compound & case & theory & remark & migration barrier into a neighboring Ti vacancy [eV] \\
\hline
Sb on Ti's site in amorphous TiSi & mean over sites & PBEsol on r2SCAN geometries & not checked against measurements; a learned potential made the glass; only 2 sites gave a value; sites were chosen for an easy hop of the host's atom & 0.44 \\
Zn substituted at the Ti position in non-crystalline Ti35Al15N50 & average over sites & DFT-r2SCAN & not checked against measurements; a learned potential made the glass; other atoms move most in some hops; only 2 sites gave a value; sites were chosen for an easy hop of the host's atom & 0.57 \\